Calculated properties

- Ti2WGe2 (P4/mbm), vanadium replacing Ti, 1 of 12 replaced: DFT (r2SCAN) density of electronic states g(E) within roughly 0.4 eV on either side of the Fermi level 0.453 states/eV per atom
- Mn6B2Si (Immm), Ni substituting for Mn (3-fold site), 1 in 24: hybrid DFT (HSE06) density of electronic states g(E) within roughly 0.4 eV on either side of the Fermi level 0.295 states/eV per atom, spin polarization near the Fermi level -11.34 %, maximum site-projected spin moment 2.993 μ_B
- TaNb5C6 (P-3m1), point defect Si(C) (site 3 of 3), 1 of 24 replaced: r2SCAN+SOC density of electronic states g(E) within roughly 0.4 eV on either side of the Fermi level 0.336 states/eV per atom
- TiFePt2 (P4/mmm), neutral point defect Fe(Ti), cell size N_atoms = 32: DFT-PBEsol (remark: doubtful) density of electronic states g(E) within roughly 0.4 eV on either side of the Fermi level 0.570 states/eV per atom, spin polarization near the Fermi level -64.72 %, total spin magnetic moment of the cell 20.66 μ_B, maximum site-projected spin moment 3.091 μ_B
- C15 LaRh2 (Fd-3m): DFT-PBEsol (remark: doubtful: the average over energy may be far from the value at the Fermi level itself, and can even change the other way) density of electronic states g(E) within roughly 0.4 eV on either side of the Fermi level 0.730 states/eV per atom
- La2Pt4Al3Si (C222), Cu substituting for Pt (site 3 of 3), 1 in 12: DFT (r2SCAN) density of electronic states g(E) within roughly 0.4 eV on either side of the Fermi level 0.520 states/eV per atom
- Ta5VPt2 (P-4m2), point defect Al(Pt), 1 of 8 replaced: DFT (r2SCAN) density of electronic states g(E) within roughly 0.4 eV on either side of the Fermi level 0.788 states/eV per atom, spin polarization near the Fermi level 9.77 %, total spin magnetic moment of the cell 3.596 μ_B, maximum site-projected spin moment 1.158 μ_B
- Zr3MoSi2 (Pmc2_1): DFT-PBEsol density of electronic states g(E) within roughly 0.4 eV on either side of the Fermi level 0.701 states/eV per atom
- EuSeO3Cl (Pnma), point defect Cr(Se), 1 of 4 replaced: DFT-PBEsol density of electronic states g(E) within roughly 0.4 eV on either side of the Fermi level 1.396 states/eV per atom, spin polarization near the Fermi level 98.87 %, total spin magnetic moment of the cell 26 μ_B, maximum site-projected spin moment 6.292 μ_B
- Hf4Ta11NbC12 (R3m): r2SCAN+SOC density of electronic states g(E) within roughly 0.4 eV on either side of the Fermi level 0.369 states/eV per atom
- Sc6Rh5Ge (Immm), neutral point defect Va(Rh) (site 1 of 3), cell size N_atoms = 24: hybrid DFT (HSE06) density of electronic states g(E) within roughly 0.4 eV on either side of the Fermi level 0.377 states/eV per atom
- Sr3ScTa2O9 (P-3m1), K substituting for Sr (site 2 of 2), 1 in 6: r2SCAN+SOC density of electronic states g(E) within roughly 0.4 eV on either side of the Fermi level 0.148 states/eV per atom
- Cu2Al3 (P-3m1), point defect In(Al) (6-fold site), 1 of 18 replaced: DFT (r2SCAN) density of electronic states g(E) within roughly 0.4 eV on either side of the Fermi level 0.231 states/eV per atom
- Ta11Nb (Cmmm): r2SCAN+SOC density of electronic states g(E) within roughly 0.4 eV on either side of the Fermi level 1.297 states/eV per atom
- Cr2Fe (Fmmm): SCAN+rVV10 density of electronic states g(E) within roughly 0.4 eV on either side of the Fermi level 0.714 states/eV per atom, spin polarization near the Fermi level 13.27 %, maximum site-projected spin moment 2.331 μ_B
- YAu4Sn (P4/mmm): r2SCAN+SOC density of electronic states g(E) within roughly 0.4 eV on either side of the Fermi level 0.340 states/eV per atom
- L12 FePd3, point defect Pb(Pd), 1 of 24 replaced: DFT-PBEsol density of electronic states g(E) within roughly 0.4 eV on either side of the Fermi level 1.033 states/eV per atom, spin polarization near the Fermi level -57.65 %, maximum site-projected spin moment 3.332 μ_B
- InAlPSb (P3m1): r2SCAN+SOC density of electronic states g(E) within roughly 0.4 eV on either side of the Fermi level 0.068 states/eV per atom
- 6H-BaFeO3 (P6_3/mmc): optB88-vdW density of electronic states g(E) within roughly 0.4 eV on either side of the Fermi level 0.243 states/eV per atom, spin polarization near the Fermi level -72.17 %, maximum site-projected spin moment 3.581 μ_B
- Pd2Cu13 (P-1), neutral point defect Va(Cu) (site 4 of 7), cell size N_atoms = 30: DFT (r2SCAN) density of electronic states g(E) within roughly 0.4 eV on either side of the Fermi level 0.304 states/eV per atom
- NiAgAl3 (R3m), neutral point defect Va(Ni), cell size N_atoms = 35: hybrid DFT (HSE06) density of electronic states g(E) within roughly 0.4 eV on either side of the Fermi level 0.357 states/eV per atom
- Mn2Co4AlGe (R-3m), point defect Fe(Mn), 1 of 8 replaced: DFT-PBEsol density of electronic states g(E) within roughly 0.4 eV on either side of the Fermi level 0.455 states/eV per atom, spin polarization near the Fermi level 65.63 %, total spin magnetic moment of the cell 37.01 μ_B, maximum site-projected spin moment 2.816 μ_B
- NbCoAl5 (P4/mmm), neutral point defect Va(Al) (11-fold site), cell size N_atoms = 28: TM density of electronic states g(E) within roughly 0.4 eV on either side of the Fermi level 0.448 states/eV per atom
- tungsten (Pm-3n): WC density of electronic states g(E) within roughly 0.4 eV on either side of the Fermi level 0.411 states/eV per atom
- Zr2AuAl2 (C2/m), Cd substituting for Au, 1 in 6: hybrid DFT (HSE06) density of electronic states g(E) within roughly 0.4 eV on either side of the Fermi level 0.414 states/eV per atom
- Ti3TaGe2Si6 (C222), neutral Si-on-Ge antisite, 24-atom cell: vdW-DF-cx density of electronic states g(E) within roughly 0.4 eV on either side of the Fermi level 0.291 states/eV per atom
- Nb5AlSn2 (C2/c), point defect Ta(Nb) (15-fold site), 1 of 20 replaced: hybrid DFT (HSE06) (remark: doubtful: the cells may differ in a second way, such as a distortion that only some of them made, so their differences needn't come from the stated change) density of electronic states g(E) within roughly 0.4 eV on either side of the Fermi level 0.432 states/eV per atom
- Ta4NbMo2C7 (Cm), point defect W(Mo) (site 1 of 2), 1 of 6 replaced: optB88-vdW density of electronic states g(E) within roughly 0.4 eV on either side of the Fermi level 0.385 states/eV per atom
- Mg5PbNb2Ir8 (Fmm2), dopants on nearby sites: DFT-PBEsol (remark: doubtful: the average over energy may be far from the value at the Fermi level itself, and can even change the other way) density of electronic states g(E) within roughly 0.4 eV on either side of the Fermi level 0.383 states/eV per atom
- FeCoNiB3 (Cm), neutral point defect Va(Ni) (site 1 of 2), cell size N_atoms = 36: N12 density of electronic states g(E) within roughly 0.4 eV on either side of the Fermi level 0.501 states/eV per atom, spin polarization near the Fermi level -4.21 %, total spin magnetic moment of the cell 4.719 μ_B, maximum site-projected spin moment 0.968 μ_B
- SrCuZn3 (C2/c), point defect K(Sr), 1 of 6 replaced: DFT-PBEsol density of electronic states g(E) within roughly 0.4 eV on either side of the Fermi level 0.496 states/eV per atom
- TaMoC2 (P4/mmm): DFT-PBEsol density of electronic states g(E) within roughly 0.4 eV on either side of the Fermi level 0.471 states/eV per atom